First-principles data

C$_{10}$H$_{11}$ClN$_{2}$OS (P$\bar{1}$) was studied in r²SCAN + spin-orbit coupling, where its spin splitting of the valence band equals 0.00 meV, its spin-splitting parameter α of the valence band equals 0.00 eV Å, its spin splitting of the conduction band equals 0.00 meV and its spin-splitting coefficient α$_{CB}$ equals 0.00 eV Å.

Sn$_{2}$P$_{2}$S$_{6}$ (C2/m) was studied in r²SCAN + spin-orbit coupling, where its spin splitting of the valence band equals 0.00 meV, its spin-splitting parameter α of the valence band equals 0.00 eV Å, its spin splitting of the conduction band equals 0.00 meV and its spin-splitting coefficient α$_{CB}$ equals 0.00 eV Å.

Ta4Ir5Sb5 (I-4) was studied in r²SCAN + spin-orbit coupling, where its spin splitting of the valence band equals 30 meV, its spin-splitting parameter α of the valence band equals 0.26 eV Å, its spin splitting of the conduction band equals 9 meV and its spin-splitting coefficient α$_{CB}$ equals 0.17 eV Å.

Within r²SCAN + spin-orbit coupling, LuSeAt (Pmmn) is found to have a spin splitting of the valence band of 0.00 meV, a spin-splitting parameter α of the valence band of 0.00 eV Å, a spin splitting of the conduction band of 0.00 meV and a spin-splitting coefficient α$_{CB}$ of 0.00 eV Å.

C$_{24}$H$_{12}$ (P2$_{1}$/c) was studied in r²SCAN + spin-orbit coupling, where its spin splitting of the valence band equals 0.00 meV, its spin-splitting parameter α of the valence band equals 0.00 eV Å, its spin splitting of the conduction band equals 0.00 meV and its spin-splitting coefficient α$_{CB}$ equals 0.00 eV Å.

Within r²SCAN + spin-orbit coupling, RbHP2O6 (C2/c) is found to have a spin splitting of the valence band of 0.00 meV, a spin-splitting parameter α of the valence band of 0.00 eV Å, a spin splitting of the conduction band of 0.00 meV and a spin-splitting coefficient α$_{CB}$ of 0.00 eV Å.

Within r²SCAN + spin-orbit coupling, BaIr4In2Ge4 (I-42m) is found to have a spin splitting of the valence band of 51 meV, a spin-splitting parameter α of the valence band of 0.75 eV Å and a spin splitting of the conduction band of 90 meV.

Ba2O(OH)2 (C2/m) was studied in r²SCAN + spin-orbit coupling, where its spin splitting of the valence band equals 0.00 meV, its spin-splitting parameter α of the valence band equals 0.00 eV Å, its spin splitting of the conduction band equals 0.00 meV and its spin-splitting coefficient α$_{CB}$ equals 0.00 eV Å.

Na$_{2}$SnBr$_{6}$ (P$\bar{3}$1m) was studied in r²SCAN + spin-orbit coupling, where its spin splitting of the valence band equals 0.00 meV, its spin-splitting parameter α of the valence band equals 0.00 eV Å, its spin splitting of the conduction band equals 0.00 meV and its spin-splitting coefficient α$_{CB}$ equals 0.00 eV Å.

Within r²SCAN + spin-orbit coupling, SrHg$_{4}$F$_{10}$ (I4/m) is found to have a spin splitting of the valence band of 0.00 meV, a spin-splitting parameter α of the valence band of 0.00 eV Å, a spin splitting of the conduction band of 0.00 meV and a spin-splitting coefficient α$_{CB}$ of 0.00 eV Å.

Li$_{3}$Ca$_{2}$PaS$_{6}$ (C2/m) was studied in r²SCAN + spin-orbit coupling, where its spin splitting of the valence band equals 0.00 meV, its spin-splitting parameter α of the valence band equals 0.00 eV Å, its spin splitting of the conduction band equals 0.00 meV and its spin-splitting coefficient α$_{CB}$ equals 0.00 eV Å.

Cs2MgTe2 (Ibam) was studied in r²SCAN + spin-orbit coupling, where its spin splitting of the valence band equals 0.00 meV, its spin-splitting parameter α of the valence band equals 0.00 eV Å, its spin splitting of the conduction band equals 0.00 meV and its spin-splitting coefficient α$_{CB}$ equals 0.00 eV Å.

BaLaAs$_{2}$S$_{6}$ (P2$_{1}$/c) was studied in r²SCAN + spin-orbit coupling, where its spin splitting of the valence band equals 0.00 meV, its spin-splitting parameter α of the valence band equals 0.00 eV Å, its spin splitting of the conduction band equals 0.00 meV and its spin-splitting coefficient α$_{CB}$ equals 0.00 eV Å.

Within r²SCAN + spin-orbit coupling, Mg(H$_{2}$PO$_{4}$)$_{2}$·2H$_{2}$O (P2$_{1}$/c) is found to have a spin splitting of the valence band of 0.00 meV, a spin-splitting parameter α of the valence band of 0.00 eV Å, a spin splitting of the conduction band of 0.00 meV and a spin-splitting coefficient α$_{CB}$ of 0.00 eV Å.

KAuThSe$_{3}$ (Cmcm) was studied in r²SCAN + spin-orbit coupling, where its spin splitting of the valence band equals 0.00 meV, its spin-splitting parameter α of the valence band equals 0.00 eV Å, its spin splitting of the conduction band equals 0.00 meV and its spin-splitting coefficient α$_{CB}$ equals 0.00 eV Å.

Within r²SCAN + spin-orbit coupling, HgCd4Te5 (R3m) is found to have a spin splitting of the valence band of 0.00 meV, a spin splitting of the conduction band of 0.00 meV and a spin-splitting coefficient α$_{CB}$ of 0.20 eV Å.

C$_{17}$H$_{17}$BrO$_{4}$ (P$\bar{1}$) was studied in r²SCAN + spin-orbit coupling, where its spin splitting of the valence band equals 0.00 meV, its spin-splitting parameter α of the valence band equals 0.00 eV Å, its spin splitting of the conduction band equals 0.00 meV and its spin-splitting coefficient α$_{CB}$ equals 0.00 eV Å.

C$_{6}$H$_{17}$NO$_{2}$P$_{2}$ (P$\bar{1}$) was studied in r²SCAN + spin-orbit coupling, where its spin splitting of the valence band equals 0.00 meV, its spin-splitting parameter α of the valence band equals 0.00 eV Å, its spin splitting of the conduction band equals 0.00 meV and its spin-splitting coefficient α$_{CB}$ equals 0.00 eV Å.

C10H15ClN4O2S (P-1) was studied in r²SCAN + spin-orbit coupling, where its spin splitting of the valence band equals 0.00 meV, its spin-splitting parameter α of the valence band equals 0.00 eV Å, its spin splitting of the conduction band equals 0.00 meV and its spin-splitting coefficient α$_{CB}$ equals 0.00 eV Å.

Within r²SCAN + spin-orbit coupling, Li$_{3}$BiI$_{6}$ (C2) is found to have a spin splitting of the valence band of 16 meV and a spin splitting of the conduction band of 28 meV.

K$_{2}$Tl$_{2}$OsO$_{6}$ (C2/m) was studied in r²SCAN + spin-orbit coupling, where its spin splitting of the valence band equals 0.00 meV, its spin-splitting parameter α of the valence band equals 0.00 eV Å, its spin splitting of the conduction band equals 0.00 meV and its spin-splitting coefficient α$_{CB}$ equals 0.00 eV Å.

RbTl$_{2}$MgF$_{5}$ (Immm) was studied in r²SCAN + spin-orbit coupling, where its spin splitting of the valence band equals 0.00 meV, its spin-splitting parameter α of the valence band equals 0.00 eV Å, its spin splitting of the conduction band equals 0.00 meV and its spin-splitting coefficient α$_{CB}$ equals 0.00 eV Å.

Within r²SCAN + spin-orbit coupling, C$_{12}$H$_{11}$NO$_{3}$ (P$\bar{1}$) is found to have a spin splitting of the valence band of 0.00 meV, a spin-splitting parameter α of the valence band of 0.00 eV Å, a spin splitting of the conduction band of 0.00 meV and a spin-splitting coefficient α$_{CB}$ of 0.00 eV Å.

Ca$_{3}$AlSb$_{3}$ (Pnma) was studied in r²SCAN + spin-orbit coupling, where its spin splitting of the valence band equals 0.00 meV, its spin-splitting parameter α of the valence band equals 0.00 eV Å, its spin splitting of the conduction band equals 0.00 meV and its spin-splitting coefficient α$_{CB}$ equals 0.00 eV Å.

Within r²SCAN + spin-orbit coupling, CsRbHfSe$_{3}$ (C2/c) is found to have a spin splitting of the valence band of 0.00 meV, a spin-splitting parameter α of the valence band of 0.00 eV Å, a spin splitting of the conduction band of 0.00 meV and a spin-splitting coefficient α$_{CB}$ of 0.00 eV Å.

Within r²SCAN + spin-orbit coupling, KYP$_{2}$O$_{7}$ (P2$_{1}$/c) is found to have a spin splitting of the valence band of 0.00 meV, a spin-splitting parameter α of the valence band of 0.00 eV Å, a spin splitting of the conduction band of 0.00 meV and a spin-splitting coefficient α$_{CB}$ of 0.00 eV Å.

ordered Hg$_{0.5}$Cd$_{0.5}$Te (Pbcn) was studied in r²SCAN + spin-orbit coupling, where its spin splitting of the valence band equals 0.00 meV, its spin-splitting parameter α of the valence band equals 0.00 eV Å, its spin splitting of the conduction band equals 0.00 meV and its spin-splitting coefficient α$_{CB}$ equals 0.00 eV Å.

Within r²SCAN + spin-orbit coupling, LiTaRuSi (F$\bar{4}$3m) is found to have a spin splitting of the valence band of 16 meV, a spin-splitting parameter α of the valence band of 0.32 eV Å, a spin splitting of the conduction band of 0.00 meV and a spin-splitting coefficient α$_{CB}$ of 0.18 eV Å.

SiOF$_{2}$ (Pbcm) was studied in r²SCAN + spin-orbit coupling, where its spin splitting of the valence band equals 0.00 meV, its spin-splitting parameter α of the valence band equals 0.00 eV Å, its spin splitting of the conduction band equals 0.00 meV and its spin-splitting coefficient α$_{CB}$ equals 0.00 eV Å.

Within r²SCAN + spin-orbit coupling, Na$_{2}$BeSnAs$_{2}$ (P3m1) is found to have a spin splitting of the valence band of 0.00 meV, a spin splitting of the conduction band of 0.00 meV and a spin-splitting coefficient α$_{CB}$ of 0.08 eV Å.

Li$_{4}$HgSb$_{2}$ (R$\bar{3}$m) was studied in r²SCAN + spin-orbit coupling, where its spin splitting of the valence band equals 0.00 meV, its spin-splitting parameter α of the valence band equals 0.00 eV Å, its spin splitting of the conduction band equals 0.00 meV and its spin-splitting coefficient α$_{CB}$ equals 0.00 eV Å.

AlNbCl8 (Cmcm) was studied in r²SCAN + spin-orbit coupling, where its spin splitting of the valence band equals 0.00 meV, its spin-splitting parameter α of the valence band equals 0.00 eV Å, its spin splitting of the conduction band equals 0.00 meV and its spin-splitting coefficient α$_{CB}$ equals 0.00 eV Å.